DFT results

BEEF-vdW predicts that orthorhombic Ta3NaN5 [Cmcm, #63] (compare: mixture) has a formation energy in BEEF-vdW of -0.901 eV per atom, a spread of the formation energy over BEEF-vdW's ensemble of 0.221 eV per atom, a spread of the energy above the mixture of its competing phases of 17 meV per atom and a share of the ensemble in which it lies below the mixture of its competing phases of 0.00 %.
BEEF-vdW predicts that tetragonal YC2 [I4/mmm] (compare: mixture) has a formation energy in BEEF-vdW of -0.271 eV per atom, a spread of the formation energy over BEEF-vdW's ensemble of 0.169 eV per atom, a spread of the energy above the mixture of its competing phases of 42 meV per atom and a share of the ensemble in which it lies below the mixture of its competing phases of 15 %. When it is measured, the formation enthalpy is -27 kcal/mol (298 K).
BEEF-vdW predicts that pyrite-type platinum dibismuthide [Pa-3, #205] (compare: structure) has a formation energy in BEEF-vdW of -0.198 eV per atom, a spread of the formation energy over BEEF-vdW's ensemble of 0.068 eV per atom, a spread of the energy above the lower structure in its try's report of 9 meV per atom and a share of the ensemble in which it lies below the lower structure in its try's report of 23 %.
BEEF-vdW gives tetragonal BeZnSi2N4 [I-4, #82] (compare: mixture) a formation energy in BEEF-vdW of -0.896 eV per atom, a spread of the formation energy over BEEF-vdW's ensemble of 0.174 eV per atom, a spread of the energy above the mixture of its competing phases of 15 meV per atom and a share of the ensemble in which it lies below the mixture of its competing phases of 0.00 %.
BEEF-vdW predicts that cubic TaO (tantalum monoxide) [Pm-3m, #221] (compare: mixture) has a formation energy in BEEF-vdW of -1.911 eV per atom, a spread of the formation energy over BEEF-vdW's ensemble of 0.235 eV per atom, a spread of the energy above the mixture of its competing phases of 38 meV per atom and a share of the ensemble in which it lies below the mixture of its competing phases of 24 %.
BEEF-vdW predicts that tetragonal Pd4Nb5P4 [I4/m, #87] (compare: mixture) has a formation energy in BEEF-vdW of -0.727 eV per atom, a spread of the formation energy over BEEF-vdW's ensemble of 0.151 eV per atom, a spread of the energy above the mixture of its competing phases of 65 meV per atom and a share of the ensemble in which it lies below the mixture of its competing phases of 38 %.
BEEF-vdW gives Ca4Ag3Zn [Pmm2] (compare: elements) a formation energy in BEEF-vdW of -0.333 eV per atom and a spread of the formation energy over BEEF-vdW's ensemble of 0.132 eV per atom.
BEEF-vdW predicts that monoclinic Ir2Bi5O12 [C2/m, #12] (compare: mixture) has a formation energy in BEEF-vdW of -1.059 eV per atom, a spread of the formation energy over BEEF-vdW's ensemble of 0.220 eV per atom, a spread of the energy above the mixture of its competing phases of 11 meV per atom and a share of the ensemble in which it lies below the mixture of its competing phases of 3 %.